* HfScMn4Al8 (P4/mmm): rVV10 density of states within about 0.4 eV of the Fermi energy 0.706 states/eV per atom, spin polarization P close to the Fermi level 6.94 %, G_VRH 75.75 GPa, Young's modulus (Voigt–Reuss–Hill average) 186.7 GPa, Γ-point frequency of the computational cell's topmost phonon branch 399.9 cm^-1, largest local magnetic moment (spin contribution) 2.053 Bohr magnetons
* Na2LiPSe4 (I-4), (100) surface plane, 3.6 Å slab: PET-OMAD-S+D3(BJ) (machine-learned potential) specific surface energy 0.48 J m⁻²
* Nb4SnC2S (P-6m2), (11-20) surface plane, 8.1 Å slab: GGA-PBEsol specific surface energy 2.31 J m⁻²
* PbSnS2 (P-3m1), (10-10) surface plane, 4.7 Å slab: r²SCAN computed direct gap Eg,dir 0.994 eV
* BaAgBi (P-6m2): HISS density of states within about 0.4 eV of the Fermi energy 0.052 states/eV per atom
* Zr3InC (C2/m): HISS density of states within about 0.4 eV of the Fermi energy 0.332 states/eV per atom
* Cs2TlAs (Amm2), (010) surface plane, 11.2 Å slab: GGA-PBEsol ionisation energy 1.99 eV
* Hf2PdH2 (I4/mmm), neutral H vacancy, 25-atom cell, from the pure elements: HSE (remark: doubtful: it includes the strain energy of another functional's geometry) energy of formation 0.62 eV
* rutile SnO2 (P42/mnm), Ge substituting for O, 12.5% Ge: r²SCAN lattice constant a 5.153 Å, c lattice constant 3.281 Å, average distance from the dopant site to its 3 nearest neighbors 2.511 Å, volume change per atom 18.82 %
* TaP (I41md), neutral P interstitial, 36-atom cell, P-rich: MACE-MPA-0 (machine-learned potential) energy of formation 2.66 eV
* In2SnS (I-42d), (110) surface, 4.4 Å film: r²SCAN computed direct gap Eg,dir 1.606 eV
* Pd2Au7CuSn6 (Pm): vdW-DF3-opt2 density of states within about 0.4 eV of the Fermi energy 0.362 states/eV per atom
* MgCuZn2Se4 (I-42m): DFT-LDA (remark: doubtful: it includes the strain energy of another functional's geometry) formation energy per atom -0.59 eV atom⁻¹
* Ba2MgAs2 (Cmc2_1), (100) surface plane, 6.8 Å slab: r²SCAN CBM depth below vacuum 2.91 eV
* AuAsO3 (C2/m), (100) surface plane, 4.8 Å slab: HLE17 ionisation energy 8.07 eV
* Ba2SrSeO6 (Fm-3m), O-site P (P_O), sublattice concentration 1/24: PBEsol+SOC computed largest Eg near the Fermi energy 1.437 eV, computed highest occupied to lowest unoccupied eigenvalue gap 0.000 eV